Simulation summary

PBE predicts that the (110) facet of cubic Co (cobalt) [Fm-3m] (slab thickness = 7.5 Å) has a mean nearest-neighbor separation of 2.375 Å, a film thickness t from the outermost nuclear positions of 5.957 Å and a shortest interatomic contact of 2.362 Å.
PBE gives the (100) facet of tetragonal LiFeAs (lithium iron arsenide) [P4/nmm] (slab thickness = 5.7 Å) a mean nearest-neighbor separation of 2.421 Å, a film thickness t from the outermost nuclear positions of 3.972 Å and a shortest interatomic contact of 2.305 Å.
PBE predicts that the (11-20) surface of B4N2AsP [R3m] (4.5 Å film) has a mean nearest-neighbor separation of 1.624 Å, a film thickness t from the outermost nuclear positions of 3.888 Å and a shortest interatomic contact of 1.425 Å.
PBEsol gives the (110) facet of orthorhombic Sn<sub>2</sub>S<sub>3</sub>Se [Imm2] (slab thickness = 10.5 Å) a mean nearest-neighbor separation of 2.547 Å, a film thickness t from the outermost nuclear positions of 8.613 Å and a shortest interatomic contact of 2.475 Å.
PBE gives the (10-11) facet of hexagonal NaHg<sub>2</sub> [P6/mmm] (slab thickness = 10.7 Å) a mean nearest-neighbor separation of 3.090 Å, a film thickness t from the outermost nuclear positions of 8.627 Å and a shortest interatomic contact of 2.992 Å.
PBE+D3(BJ) predicts that a two-dimensional structure of rhombohedral ScSbSTe<sub>2</sub> [R3m] (3-layer) has a mean nearest-neighbor separation of 2.823 Å, a vertical distance between the top and bottom atoms of 26.14 Å and an avg. interlayer spacing of 9.670 Å.
PBEsol gives the (010) facet of orthorhombic VWSi<sub>4</sub> [Cmmm] (slab thickness = 11.7 Å) a mean nearest-neighbor separation of 2.523 Å, a film thickness t from the outermost nuclear positions of 10.20 Å and a shortest interatomic contact of 2.486 Å.
PBE+D3(BJ) predicts that a two-dimensional structure of monoclinic LiBiCl<sub>4</sub> [C2/m] (3-layer) has a mean nearest-neighbor separation of 2.631 Å, a vertical distance between the top and bottom atoms of 14.95 Å and an avg. interlayer spacing of 5.913 Å.